| Compound | Space group | Case | Functional | Remark | Result |
|---|---|---|---|---|---|
| lithium fluoride (LiF) | Fm-3m | cleavage along the (100) plane, separated between two adjacent mixed Li–F layers, originally 1.99 Å apart | DFT-r2SCAN | may be a few % off, from the grid | cohesive stress at a rigid separation of 0.6 Å 7.46 GPa |
| Ni(CO)4 on nickel-terminated δ-Ni2Si(100) (axes b < a < c) with a pre-existing CH3 coverage of 5.7 per nm² | - | 1.05 nm² of surface per periodic cell | optB88-vdW//rev-vdW-DF2 | the same calculation in rev-vdW-DF2 missed its lab check on clean surfaces; the layer rearranges into a higher form than its reference, and a lower one may exist; it may split as it lands; an adsorbed state may be short-lived | shift in adsorption energy vs. the clean surface (positive if weaker) 0.54 eV |